Calculations on C$_{22}$H$_{24}$Cd$_{2}$N$_{6}$O$_{14}$ (space group P-1) with r²SCAN+rVV10 yield a mean Bader charge on nitrogen atoms of -0.99 e, a mean Bader charge on hydrogen atoms of 0.33 e, a mean Bader charge on cadmium atoms of 1.39 e, a mean Bader charge on carbon atoms of 0.58 e and a mean Bader charge on oxygen atoms of -1.25 e.